Calculated properties

1. LaPtAu2 in C2/c, at 3 GPa: rMS-RPBEl atomic volume 20.8 Å³ per atom
2. Cs3Ag2I in P4/mmm: LDA (remark: doubtful: it relaxed to a cell whose proportions differ from the given one's by over 8%) atomic volume 38.2 Å³ per atom